Simulation summary

Within rev-vdW-DF2//r²SCAN+rVV10, the etch step (*O)3Si(CH3) + HF(g) → (*O)2SiF(CH3) + *OH (HF breaking the Si-O back bond) on α-cristobalite SiO2(101) with 4.9 Si-CH3 per nm² (simulation box with 1.63 nm² in-plane area) (remark: not checked against measurements) is found to have an adsorption energy of the pre-reaction complex (negative if exothermic) of -0.41 eV, a reaction energy from separated reactants to product of 0.62 eV and a ΔE_rxn (separated reactants → product, best site found) of -0.35 eV. The reaction O-H* + GeBr4 → O-GeBr3* + HBr (first ligand exchange) on hydroxylated α-Al2O3 (0001) with a bridging OH density of 15.3 nm⁻² (simulation box cross-sectional area: 1.37 nm2) was studied in HSE06-D3(BJ)//r²SCAN+rVV10 (remark: not checked against measurements), where its energy of adsorption of the unreacted species (exothermic taken as negative) equals -0.75 eV, its ΔE_rxn (separated reactants → separated products) equals 0.12 eV and its reaction energy from separated reactants to separated products at the most favorable site found equals -0.24 eV. Within r²SCAN+rVV10, the reaction B2H6(g) → BH3* + BH3(g) (dissociative adsorption) at two neighbouring rebonded atoms at a step's foot (bare Si and bare Si) on H-covered Si(001)-(2×1) with rebonded SB step edges, apart from the reacting sites (slab model with a 4.73 nm² lateral cell) (remark: not checked against measurements) is found to have a precursor-state adsorption energy before reaction (negative = bound) of -0.22 eV. Within RPBE//r²SCAN+rVV10, the reaction GaCH3(g) + H* → GaH(CH3)* (insertion in a surface bond) at a surface Ge atom on H-terminated Ge(111) (slab model with a 1.25 nm² lateral cell) (remark: not checked against measurements) is found to have a precursor-state adsorption energy before reaction (negative = bound) of 0.25 eV and a reaction energy relative to the separated reactants of -0.86 eV. The etch step (*N)3SiF + HF(g) → (*N)2SiF2 + *NH (HF breaking the Si-N back bond) on amorphous Si3N4 with NH2 and NH surface densities of 4.3 and 4.3 nm⁻² (site: Si, initial bonds: F 1.61 Å, N 1.74 Å, N 1.74 Å, N 1.75 Å, bond broken: 1.75 Å, cell area: 1.16 nm²) was studied in rev-vdW-DF2//r²SCAN+rVV10 (remark: not checked against measurements; a proton is already shared or passed in the adsorbed state; one patch of a glass that a learned potential made; one site of one small amorphous model; the surface is metastable, as it has a lower form), where its adsorption energy of the pre-reaction complex (negative if exothermic) equals -0.86 eV.